DFT results

compound; space group; case; functional; remark; result
FePt9Cu2; P4/mmm; Va(Pt)^0 defect (site 1 of 4), 48-atom simulation cell; GGA-PBEsol; "not the ground state; doubtful"; net spin moment of the cell 15.16 μB
NaCa2AgBr6; R3; Lu(Ca) defect (site 1 of 2), 1 in every 6 substituted; vdW-DF-C09; doubtful: the moment doesn't fit the electron count, so bands are partly filled on this k-mesh; "net spin moment of the cell 0.778 μB; largest spin moment on one atom 0.364 μB"
ordered In0.75Al0.25As; Pm; Cd(Al) defect (site 1 of 2), 1 in every 4 substituted; TM; doubtful; "net spin moment of the cell 0.250 μB; largest spin moment on one atom 0.040 μB"
CsH4AlO2F4; C2/c; Va(F)^0 defect (site 1 of 2), 24-atom simulation cell; r²SCAN; -; "net spin moment of the cell 1 μB; largest spin moment on one atom 0.045 μB"
Cu2MnZrS4; Fmm2; Ga substituting for Mn, 1 in 4; BEEF-vdW; doubtful: the moment doesn't fit the electron count, so bands are partly filled on this k-mesh; "net spin moment of the cell 4.669 μB; largest spin moment on one atom 4.024 μB"
stannite Cu2HgSiTe4; I-42m; Nb substituting for Hg, 1 in 5; HSE; doubtful: a missing or small moment may come from starting with too little spin, or none; "net spin moment of the cell 1 μB; largest spin moment on one atom 1.336 μB"
InGaP2; R3m; neutral P-on-In antisite (site 1 of 4), 48-atom cell; GGA-PBEsol; doubtful; "net spin moment of the cell 0.125 μB; largest spin moment on one atom 0.038 μB"
reidite (zirconium orthosilicate); -; Br(O) defect, 1 in every 16 substituted; r2SCAN+rVV10; -; "net spin moment of the cell 1 μB; largest spin moment on one atom 0.381 μB"